Simulation summary

formula & case & method & remark & stable charge state for E$_{F}$ from E$_{V}$ to E$_{C}$ in Si$_{0.75}$Ge$_{0.25}$ [e] \\
\hline
Ge on Si's site near the interface of pseudomorphic Si0.75Ge0.25 on Si(001) & 0.7 Å into the Si from interface 1, at a site bonded to 4 Si & TASK & one site in one model; shallow levels aren't counted & 0.00 \\